- CH2C(O)CHC(CH2)O adsorbed on Al/Ru-terminated RuAl(110): r²SCAN+rVV10//rev-vdW-DF2 (remark: the same calculation in rev-vdW-DF2 missed its lab check; the slab's lower magnetic state isn't used) formation energy (against CH4(g), H2O(g) and H2(g)) 4.88 eV
- indium zinc oxide (amorphous, 5 In per 1 Zn), Zn atom (bonded to 4 O; 3.04 Å from the defect) at an O vacancy (charge 0; the missing O was bonded to 3 In; nearest metals In at 1.8 Å, In at 1.9 Å, In at 2.4 Å, Zn at 3.0 Å and In at 3.8 Å): HSE06 on r²SCAN geometries (remark: such values missed their lab check; a learned potential made the glass) quadrupole coupling C_Q of ⁶⁷Zn -21.4 MHz
- O vacancy with extra NH, near the a-Al2O3/a-InGaZnO4 interface, 0.4 Å from interface 2 on the amorphous Al2O3 side: HISS (remark: one site in one model; the passivant doesn't stay bonded at the defect; includes a wider rearrangement of the stack; an unsure charge correction; the same calculation in HSE06 missed its lab check) transition level above valence band of amorphous InGaZnO4 (+6/+5) 1.37 eV, transition level above valence band of amorphous InGaZnO4 (+5/0) 2.43 eV
- W (space group Im-3m), randomly placed I atoms on W sites, 6.0 per 100 lattice sites: GGA-PBEsol density 18.9 g/cm³, volume change from the perfect crystal with as many sites (uncertain by 0.5 points or more) 2.0 %
- Hf0.5Zr0.5O2(100) thin-film capacitor (tetragonal P42/nmc polymorph) with Ta-terminated TaN(111) electrodes at zero bias (short circuit), 8 cation planes thick, ordered alloy, clamped to the polar phase's lattice, pseudocubic indices, fourfold axis in the plane along the polar phase's long axis, rock-salt TaN strained to fit the film, abrupt single-domain model: TASK on r²SCAN+rVV10 geometries (remark: the same calculation in HSE06 missed its lab check; some inner layers became distorted; an electrode reconstructed; rough, as the potential in the film isn't linear) electron barrier (mean of both interfaces) 0.60 eV, hole barrier (mean of both interfaces) 4.82 eV
- AlP:Si (F-43m, [Si] = 1.5×10²¹ cm⁻³, 6.25% of the Al sublattice), neutral dopants in a periodic supercell, undoped r2SCAN lattice parameters, without SOC: TASK on r²SCAN geometries (remark: not checked against measurements) Fermi level above the conduction band edge (undoped host with as many electrons in rigid bands) 0.550 eV, density of states at the Fermi level (undoped host with as many electrons in rigid bands) 5.1e+21 per eV per cm³
- La at an Ta site in a-Ta40W35Si25, averaged over the different sites: r²SCAN (remark: not checked against measurements; a learned potential made the glass; only 1 site gave a value; sites were chosen for an easy hop of the host's atom) binding energy to a neighbouring Ta vacancy (positive if they attract) 1.97 eV
- aqueous conversion of [Mn(NH3)5(H2O)]³⁺ (octahedral, quintet) to [Mn(NH3)5]³⁺ (square pyramidal, quintet), liquid water as the balancing species: ωB97M-V/SMD//B3LYP-D4 with no outer waters (remark: not checked against measurements) standard Gibbs energy change at 25 °C 26.2 kJ/mol